Simulation summary

Si dangling bond back-bonded to two O atoms and one Si atom near the SiO₂/Si₀.₇₅Ge₀.₂₅(110) interface (Si₀.₇₅Ge₀.₂₅ strained to Si), 1.4 Å into the amorphous SiO2 from interface 1, total charge 0, reaction: Si-H + HCl → Si-Cl + H2 | HISS (remark: one path at one site in one model; the products have a lower arrangement; not checked against measurements) | energy of the final state with respect to the neutral passivated site alone and a free HCl molecule 0.16 eV